First-principles data

- RhPt (P4/nmm), neutral Pt vacancy, 32-atom cell: r2SCAN+SOC density of states N(E) averaged over approximately E_F ± 0.4 eV 1.399 states/eV per atom
- orthorhombic RuWO5 (Pmma, No. 51): HSE03 computed band gap 0.00 eV
- calcium metagermanate perovskite (Pnma, No. 62), selenium atom occupying an oxygen lattice site (Se_O) (4-fold site), 1 in every 24 substituted: HSE06 hybrid DFT computed widest band gap in the vicinity of the Fermi level 2.529 eV, computed HOMO-LUMO gap 2.529 eV
- hexagonal CoNiCu2 (P-6m2, No. 187), (11-20) surface, film thickness 3.7 Å: r2SCAN meta-GGA density of states N(E) averaged over approximately E_F ± 0.2 eV 0.613 states/eV per atom, near-E_F spin polarization -50.91 %, maximum site-projected spin moment 2.117 Bohr magnetons
- orthorhombic Ru6Ta3Mo3Ni4 (Fmm2, No. 42): MACE-MPA-0 (machine-learned potential) shear sound speed (polycrystalline) 2.611 km s⁻¹, θ_D from elastic constants 361.6 K
- tetragonal RuIrO4 (I4_1md, No. 109), (110) surface, film thickness 11.2 Å: DFT-LDA computed band gap 0.00 eV
- monoclinic Cu2HgGeS3Te (Cm, No. 8), (010) surface, film thickness 4.0 Å: rev-vdW-DF2 conduction band minimum below the vacuum level 4.56 eV
- trigonal SrNiTeO6 (P312, No. 149), (11-20) surface, film thickness 5.0 Å: HSE06 hybrid DFT computed band gap 3.30 eV
- monoclinic ordered Sc4Al0.5In0.5SeS2 (C2/m, No. 12): HISS density of states N(E) averaged over approximately E_F ± 0.4 eV 0.318 states/eV per atom, Sc4InSeS2–Sc4AlSeS2 mixing energy (P2/m endmembers as reference) 2.620 meV atom⁻¹
- CaTiO3 (Imma), neutral O vacancy (4-fold site), 40-atom cell, from the pure elements: SCAN+rVV10 (remark: doubtful: it includes the strain energy of another functional's geometry) ΔE_f 6.31 eV
- cubic RhZnSb (F-43m, No. 216), (110) surface, film thickness 17.1 Å: GGA-PBEsol density of states N(E) averaged over approximately E_F ± 0.2 eV 0.580 states/eV per atom
- cubic CaAlF6 (Fm-3m, No. 225): r2SCAN+D4 (remark: doubtful: it includes the strain energy of another functional's geometry) formation enthalpy -3.43 eV atom⁻¹
- Sc4SiTe3 (I4/mmm): r2SCAN meta-GGA atomic volume 24.4 Å³ per atom
- Na2ZrTeO6 (R-3), (11-20) surface, 11.1 Å film: sX-LDA ionization potential (IP) 7.78 eV
- monoclinic ordered Si0.5Sn0.5 (C2, No. 5), neutral silicon-site vacancy (V_Si) (site 1 of 3), supercell size: 30 atoms, chemical potential limit: Sn-rich: DFT-LDA (remark: doubtful: it includes the strain energy of another functional's geometry) ΔE_f 2.66 eV
- monoclinic Ga5AlP4As2 (Pm, No. 6), silicon atom occupying a phosphorus lattice site (Si_P) (site 1 of 4), 1 in every 8 substituted: vdW-DF3-opt2 (remark: doubtful: it includes the strain energy of another functional's geometry) energy of substitution 1.60 eV
- rhombohedral Cd7STe6 (R3m, No. 160): r2SCAN meta-GGA lattice constant a 4.569 angstrom, unit cell dimension c 78.39 angstrom
- Ti2ZnN (P63/mmc): AM05 density of states N(E) averaged over approximately E_F ± 0.4 eV 0.542 states/eV per atom
- monoclinic Na3Mg2BiO6 (C2/m, No. 12): HSE06 hybrid DFT (remark: doubtful) computed widest band gap in the vicinity of the Fermi level 3.713 eV
- tetragonal Mg6In2N (P4/mmm, No. 123), neutral neon interstitial (Ne_i), 36-atom host supercell, chemical potentials taken from the elemental phases: SCAN+rVV10 (remark: doubtful: it includes the strain energy of another functional's geometry) ΔE_f 2.59 eV
- cubic Cu7Sn (Fm-3m, No. 225), antimony atom occupying a tin lattice site (Sb_Sn), 1 in every 4 substituted: DFT-LDA (remark: doubtful: it includes the strain energy of another functional's geometry) energy of substitution 0.18 eV
- monoclinic ScBr2I (C2/m, No. 12), zirconium atom occupying a scandium lattice site (Zr_Sc), 1 in every 8 substituted: r2SCAN+D3(BJ) net μ_spin per cell 1 Bohr magnetons, maximum site-projected spin moment 0.526 Bohr magnetons
- orthorhombic La3Bi7 (Cmmm, No. 65), (100) surface, film thickness 9.7 Å: GGA-PBEsol computed band gap 0.00 eV
- orthorhombic AlSiP3 (Pnma, No. 62): HSE03 computed smallest valence-to-conduction band gap at the same k-point 1.725 eV